First-principles data

Compound & Case & Theory & Remark & Result \\
\hline
Si(100)-(2×1) slab fully H-capped at the dimers, one H per dimer atom & etch step (*Ge)2(*GeH)SiF + HF(g) + H2O(g) → (*Ge)2SiF2 + *GeH2 + H2O(g) (HF breaking the Si-Ge dimer bond, with H2O as the proton's relay; Ge in place of three of the site's Si neighbours), 1.18 nm² surface cell & rev-vdW-DF2//r2SCAN+rVV10 & r2SCAN+rVV10 missed its lab check on barriers; a higher saddle may lie on the way; a lower path may exist; the saddle covers only a later part of the step & forward activation barrier starting from the adsorbed reactant 0.84 eV; relative energy of the transition state, with the separated reactants as zero 0.12 eV \\
amorphous SiO2 with 4.1 OH per nm² & reaction O-H* + O-Si(nPr)Cl2* → (O)2Si(nPr)Cl* + HCl (later ligand exchange; following O-H* + Si(nPr)Cl3 → O-Si(nPr)Cl2* + HCl; the grafted Si is bonded to one O of the surface), 1.45 nm² cell & HSE06-D3(BJ)//r2SCAN+rVV10 & r2SCAN+rVV10 missed its lab check on barriers; a higher saddle may lie on the way; one patch of a glass that a learned potential made & activation barrier 1.47 eV; backward barrier from the adsorbed products 1.11 eV \\
pseudomorphic Si$_{0.5}$Ge$_{0.5}$(001)-2×1 on the Si lattice (−2.0% strain), with co-adsorbed H on sites surrounding the reaction site & reaction SiHCl3(g) → SiHCl2* + Cl* (dissociative adsorption) at the two atoms of one dimer (bare Si and bare Si), 2.36 nm² surface cell & RPBE//r2SCAN+rVV10 & r2SCAN+rVV10 missed its lab check on barriers; one random arrangement of the alloy & surface reaction barrier from the adsorbed reactant, E$_{act}$ 0.20 eV; ΔE‡ measured from the infinitely separated reactants 0.49 eV; reverse barrier 1.88 eV; effective energy barrier (largest climb from any state to any later state on the path) 0.49 eV \\
bare TiN(100) slab & reaction AlMe2(OiPr) → C5H12AlO* + H* (by C-H scission, on the surface's metal atoms; AlMe2(OiPr) = isopropoxodimethylaluminium), 1.16 nm² supercell & rev-vdW-DF2//r2SCAN+rVV10 & r2SCAN+rVV10 missed its lab check on barriers & E$_{TS}$ − E$_{IS}$, with the adsorbed state as initial state (IS) 1.92 eV; transition-state level, with the zero of energy at the separated reactants -0.52 eV \\
amorphous Si3N4 with 4.3 NH2 and 4.3 NH per nm² & reaction CH3O3S* + H* → MeSO3H at a full inhibitor layer of methanesulfonic acid (bound by MeSO3H + NH2* → CH3SO3* + NH3; 3.4 per nm²), 1.16 nm² cell & optB88-vdW//r2SCAN+rVV10 & r2SCAN+rVV10 missed its lab check on layers' densities and losses; a lower path may exist; its edge-sharing tetrahedra may be unusually reactive; one patch of a glass that a learned potential made; the slab has a lower form & activation energy 3.03 eV \\
otherwise bare InP(110) & reaction C2H5* → H* + C2H4(g) (β-hydride elimination; the group's β H atom goes to a surface P atom that is bonded to its site) at two bonded surface atoms (In-C2H5 and bare P), 1.47 nm² surface cell & RPBE//r2SCAN+rVV10 & not checked against measurements; the reference surface relaxed to a lower form & activation barrier 1.11 eV; backward barrier from the adsorbed products 0.60 eV \\
otherwise clean GaAs(001)-c(4×4)α & reaction H2(g) + CH3* → H* + CH4(g) (exchange with a surface group; the molecule's H atom bonds to the surface group's C atom, and the rest of the molecule stays on the surface) at a surface Ga atom, a neighbouring As bears H, the dimer is the middle one of its block, 1.28 nm² cell & HSE06-D3(BJ)//r2SCAN+rVV10 & not checked against measurements & surface reaction barrier from the adsorbed reactant, E$_{act}$ 1.91 eV; ΔE‡ measured from the infinitely separated reactants 1.84 eV; backward barrier from the adsorbed products 2.34 eV \\
bare Mo(110) & reaction Et2S → C4H9S* + H* (by C-H scission; Et2S = diethyl sulfide), 1.12 nm² cell & r2SCAN+rVV10 & this method missed its lab check on barriers & E$_{TS}$ − E$_{IS}$, with the adsorbed state as initial state (IS) 0.62 eV; transition-state level, with the zero of energy at the separated reactants -1.73 eV \\
otherwise clean silicon (001)-2×1 surface with one carbon atom just beneath the site & reaction Cl* + H* → HCl(g) (recombinative desorption) at the two atoms of one dimer (Si-Cl and Si-H), 2.36 nm² surface cell & RPBE//r2SCAN+rVV10 & r2SCAN+rVV10 missed its lab check on barriers; no saddle was found & activation barrier 2.47 eV \\
amorphous Al$_{2}$O$_{3}$ surface with an OH density of 7.2 nm⁻² & reaction OH* + EtSH → SEt* + H2O (EtSH = ethanethiol), 1.11 nm² supercell & rev-vdW-DF2//r2SCAN+rVV10 & r2SCAN+rVV10 missed its lab check on barriers; an unconfirmed saddle; one patch of a glass that a learned potential made; other bonds change too; the slab has a lower form & E$_{TS}$ − E$_{IS}$, with the adsorbed state as initial state (IS) 0.75 eV; transition-state level, with the zero of energy at the separated reactants -0.02 eV \\